Compound & Case & Functional & Remark & Photon energy at which the O K-edge absorption cross section first reaches 0.25 Mb [eV] & O K-edge XAS intensity-weighted average energy (IWAE, 528–548 eV) [eV] & Oxygen K-edge absorption peak energy (1st of 4 peaks) [eV] & Energy position of oxygen K-edge XANES peak 2 of 4 [eV] & E$_{peak}$ (O K-edge absorption, peak 3 of 4) [eV] & O K-edge NEXAFS peak position (4th of 4) [eV] \\
\hline
InGaZnO$_{4}$ (amorphous) & O atom (neighbours Ga at 1.84 Å (which has 4 O), Zn at 1.95 Å (4 O), In at 2.07 Å (5 O)), melt-quench model no. 2, without defects, 1 eV smearing, energy calibration from the experimental ZnO peak position & r2SCAN with a full core hole & such values missed their lab check; a learned potential made the glass & 531.95 & 538.85 & 534.8 & 537.9 & 544.0 & 547.2 \\